Computed values

At the r2SCAN+rVV10 on r2SCAN geometries level, interstitially incorporated Ti in amorphous Si3N4 (averaged over the lowest-energy site in each cell) (remark: not checked against measurements; a learned potential made the glass; the guest binds to a flaw of the glass in some cells; inside a band) shows a transition level above valence band (+4/+3) of -0.38 eV.

According to PBEsol on r2SCAN geometries, interstitially incorporated Ti in amorphous HfAl2O5 (averaged over the lowest-energy site in each cell) (remark: not checked against measurements; a learned potential made the glass) has a transition level above valence band (+4/+3) of 2.64 eV and a transition level above valence band (+3/0) of 3.21 eV.

At the r²SCAN level, the calcium–vacancy complex (Ca_Al–V_Al) in wurtzite AlN (P6_3mc) (N↑ − N↓ equivalent to 2 μB at q = +2 and 1 μB at q = +1) (remark: the same atoms are lower as another defect; this method missed its lab check) shows a transition level above valence band (+2/+1) of 0.13 eV and a transition level below conduction band (+2/+1) of 4.78 eV.

At the G₀W₀@r2SCAN + r2SCAN+rVV10 relaxation energies level, hafnium substituting for germanium (Hf_Ge) in triclinic Ge4SeS3 (P-1) (ordered alloy, Wyckoff position 2i, coordinated by 3 S at an average distance of 2.44 Å) (remark: spin-orbit coupling matters here, and is left out; less sure for a partly filled d or f shell; not converged with the cell's size; not checked against measurements) shows a transition level above valence band (+2/+1) of 0.97 eV.

At the r²SCAN level, F on O's site next to a vacancy of O in alpha-quartz SiO2 (P3221) (net spin 1 μB at charge +2 and 0 μB at charge +1, in a metastable form at charge +2) (remark: one charge is never the lowest (negative U); the pair isn't bound at some charges; one charge would lose its carrier to a band; this method missed its lab check) shows a transition level above valence band (+2/+1) of -0.71 eV and a transition level below conduction band (+2/+1) of 7.32 eV.

At the HSE06 level, oxygen substituting for arsenic (O_As) in tetragonal Al2SbAs (P-4m2) (alloy with ordered site occupancies) (remark: spin-orbit coupling matters here, and is left out; this method missed its lab check) shows a transition level above valence band (+1/-1) of 0.75 eV and a transition level below conduction band (+1/-1) of 0.59 eV.

According to r²SCAN, molybdenum substituting for titanium (Mo_Ti) in rutile TiO2 (P4_2/mnm) (N↑ − N↓ equivalent to 0 μB at q = +2 and 1 μB at q = +1) (remark: depends on the cell's size; this method missed its lab check) has a transition level above valence band (+2/+1) of 1.68 eV and a transition level below conduction band (+2/+1) of 0.53 eV.

At the r2SCAN+rVV10 on r2SCAN geometries level, a single W impurity in carbon-doped silicon oxide (SiCOH) with 25% CH2 bridging (averaged over the lowest-energy site in each cell) (remark: not checked against measurements; the glass is a bond-switching model; inside a band) shows a transition level above valence band (+3/+2) of -0.54 eV.

According to HSE06, an interstitial gold atom (Au_i) in tellurobismuthite (Bi2Te3) (remark: a charge may not be stable; a lower state may be missing; spin-orbit coupling matters here, and is left out; less sure for a partly filled d or f shell; this method missed its lab check) has a transition level above valence band (+1/-1) of 0.82 eV and a transition level below conduction band (+1/-1) of 0.05 eV.

At the DD-RSH-CAM level, tungsten substituting for zinc (W_Zn) in orthorhombic ZnMgO2 (Pmc2_1) (alloy with ordered site occupancies) (remark: spin-orbit coupling matters here, and is left out; less sure for a partly filled d or f shell; the host's gap may be too wide) shows a transition level above valence band (+1/0) of 5.54 eV and a transition level below conduction band (+1/0) of 0.19 eV.

According to PBEsol on r2SCAN geometries, an additional Y atom dissolved in a-SiC:H (42% H) (averaged over the lowest-energy site in each cell) (remark: not checked against measurements; the glass is a bond-switching model; a charge between them is left out, as it didn't stay on the guest; inside a band) has a transition level above valence band (+3/+1) of -0.21 eV.

According to HISS, titanium substituting for hafnium (Ti_Hf) in ZrHfO4 (Pc) (N↑ − N↓ equivalent to 0 μB at q = 0 and 1 μB at q = -1) (remark: this method missed its lab check) has a transition level above valence band (0/-1) of 3.89 eV and a transition level below conduction band (0/-1) of 2.61 eV.

At the HSE06 level, the germanium–nitrogen complex (Ge_In–N_O) in bixbyite In2O3 (lowest-energy configuration for each charge state) (remark: its two charges lie on unlike sites or axes; not checked against measurements) shows a transition level above valence band (+3/0) of 1.56 eV.

At the DD-r2SCAN level, a magnesium-vacancy complex (Mg_C–V_C) in cubic C (Fd-3m) (lowest-energy configuration for each charge state) (remark: the spin is unsure) shows a transition level above valence band (0/-1) of 2.52 eV, a pressure coefficient of the transition level's height above the valence band (0/-1) of 0 meV/GPa and a pressure coefficient of the transition level's depth below the conduction band (0/-1) of 5 meV/GPa.

At the r²SCAN level, the carbon–gallium complex (C_O–Ga_Zr) in baddeleyite (ZrO2) (lowest-energy configuration for each charge state) (remark: not checked against measurements) shows a transition level above valence band (+2/+1) of 2.45 eV, a pressure coefficient of the transition level's height above the valence band (+2/+1) of -8 meV/GPa and a pressure coefficient of the transition level's depth below the conduction band (+2/+1) of 9 meV/GPa.

At the DD-PBE0 on r2SCAN geometries level, an extra Mg atom in amorphous silicon oxycarbide with 9% C and no H (mean over cells' lowest sites) (remark: not checked against measurements; the glass is a bond-switching model; a charge between them is left out, as it didn't stay on the guest) shows a transition level above valence band (+2/0) of 4.10 eV.

At the r2SCAN+rVV10 with spin–orbit coupling level, free-standing InSe monolayer with an Cr adatom (remark: such values missed their lab check) shows a transition level above valence band (0/-1) of 2.26 eV, a transition level below conduction band (0/-1) of -0.21 eV and a transition level relative to the vacuum level (0/-1) of -3.98 eV.

According to G₀W₀@r2SCAN + r2SCAN relaxation energies, titanium substituting for aluminum (Ti_Al) in rhombohedral perovskite AlLaO3 (remark: less sure for a partly filled d or f shell; r2SCAN misplaces the host's 4f levels; the host's gap may be too narrow; not converged with the cell's size; not checked against measurements) has a transition level above valence band (+1/0) of 4.37 eV.

According to DD-r2SCAN, the carbon–hydrogen complex (C_O–H_i) in beta-Ga2O3 (C2/m) (O site with Ga coordination number 3 and average bond distance 1.91 Å, supercell moment 1 μB for charge 0, 0 μB for charge -1) (remark: one charge is never the lowest (negative U)) has a transition level above valence band (0/-1) of 3.26 eV and a transition level below conduction band (0/-1) of 2.28 eV.

According to r2SCAN with HSE06 band edges + a polaron self-interaction correction, yttrium substituting for tin (Y_Sn) in ordered inverse spinel SnZn2O4 (P4_122) (remark: may be too deep; a charge may not be stable; less sure for a partly filled d or f shell; the host's gap may be too narrow; the carriers probably lie mostly on the host's atoms; this method missed its lab check) has a transition level above valence band (0/-1) of 0.95 eV and a transition level below conduction band (0/-1) of 2.32 eV.

According to DD-PBE0 on r2SCAN geometries, an extra Ir atom in hydrogenated amorphous silicon carbide (SiC:H) with 42% H (mean over cells' lowest sites) (remark: not checked against measurements; the glass is a bond-switching model; charge or spin leaves the guest in some cells) has a transition level above valence band (+1/0) of 1.35 eV and a transition level above valence band (0/-1) of 2.08 eV.

At the DD-RSH-CAM level, erbium substituting for yttrium (Er_Y) in rhombohedral YOF (remark: the carriers may be the host's own; a charge may not be stable; the host's gap may be too wide; 4f levels left out) shows a transition level above valence band (0/-1) of 7.60 eV and a transition level below conduction band (0/-1) of 0.92 eV.

At the HSE06 level, Ca on Mo's site in free-standing monolayer 2H-MoS2 (remark: a charge is only barely stable; such values missed their lab check) shows a transition level above valence band (+1/0) of 0.05 eV, a transition level below conduction band (+1/0) of 2.17 eV, a transition level relative to the vacuum level (+1/0) of -6.32 eV, a transition level above valence band (-1/-2) of 2.08 eV, a transition level below conduction band (-1/-2) of 0.14 eV and a transition level relative to the vacuum level (-1/-2) of -4.30 eV.

According to r²SCAN, Hf on Ge's site next to a vacancy of O in alpha-quartz GeO2 (P3121) (in its lowest form at each charge) (remark: the pair may not be bound; its two charges lie on unlike sites or axes; not checked against measurements) has a transition level above valence band (+2/0) of 2.41 eV, a pressure coefficient of the transition level's height above the valence band (+2/0) of -6 meV/GPa and a pressure coefficient of the transition level's depth below the conduction band (+2/0) of 48 meV/GPa.

According to DD-RSH-CAM, S on P's site in InAlP2 (P-4m2) (remark: this method missed its lab check) has a transition level above valence band (+1/-1) of 2.23 eV and a transition level below conduction band (+1/-1) of 0.14 eV.

According to G₀W₀@r2SCAN + r2SCAN relaxation energies, interstitial Pd in MgAl2O4 spinel (Fd-3m) (remark: a lower state may be missing; the guest may have taken a host atom's site; less sure for a partly filled d or f shell; an unsure finite-size correction; the host's gap may be too narrow; not converged with the cell's size; not checked against measurements) has a transition level above valence band (+4/+3) of 1.78 eV.

At the DD-PBE0 on r2SCAN geometries level, a single Ir impurity atom in glassy SiOₓ with x = 1.75 (averaged over the lowest-energy site in each cell) (remark: not checked against measurements; the glass is a bond-switching model) shows a transition level above valence band (+1/0) of 3.85 eV and a transition level above valence band (0/-1) of 4.25 eV.

According to r²SCAN, the tin–copper complex (Sn_Hf–Cu_i) in monoclinic HfO2 (P2_1/c) (lowest-energy configuration for each charge state) (remark: not checked against measurements) has a transition level above valence band (+2/+1) of 1.72 eV, a pressure coefficient of the transition level's height above the valence band (+2/+1) of -1 meV/GPa and a pressure coefficient of the transition level's depth below the conduction band (+2/+1) of 7 meV/GPa.

According to HSE06, copper substituting for zinc (Cu_Zn) in zinc-blende ZnSe (F-43m) (lowest-energy configuration for each charge state) (remark: not checked against measurements) has a transition level above valence band (0/-1) of 0.66 eV, a pressure coefficient of the transition level's height above the valence band (0/-1) of -7 meV/GPa and a pressure coefficient of the transition level's depth below the conduction band (0/-1) of 79 meV/GPa. Measurements on ZnSe (zinc blende, F-43m) find a defect level above the valence band of 0.75 eV (for Cu, acceptor).

At the DD-r2SCAN level, C on Si's site next to interstitial Co in diamond cubic Si (Fd-3m) (in its lowest form at each charge) (remark: the pair may not be bound) shows a transition level above valence band (+1/0) of 0.35 eV, a pressure coefficient of the transition level's height above the valence band (+1/0) of -26 meV/GPa and a pressure coefficient of the transition level's depth below the conduction band (+1/0) of 9 meV/GPa.

At the rev-vdW-DF2 level, a single Zr atom adsorbed on a suspended 2H-MoSe2 monolayer (remark: the same atoms are lower as another defect; such values missed their lab check) shows a transition level above valence band (+1/0) of 0.74 eV, a transition level below conduction band (+1/0) of 0.76 eV, a transition level relative to the vacuum level (+1/0) of -4.80 eV, a transition level above valence band (0/-1) of 1.61 eV, a transition level below conduction band (0/-1) of -0.12 eV and a transition level relative to the vacuum level (0/-1) of -3.92 eV.

According to r²SCAN, F on N's site next to S on N's site in wurtzite GaN (P63mc) (in its lowest form at each charge) (remark: the pair may not be bound; its two charges lie on unlike sites or axes; not checked against measurements) has a transition level above valence band (+3/+1) of 1.27 eV, a pressure coefficient of the transition level's height above the valence band (+3/+1) of -8 meV/GPa and a pressure coefficient of the transition level's depth below the conduction band (+3/+1) of 43 meV/GPa.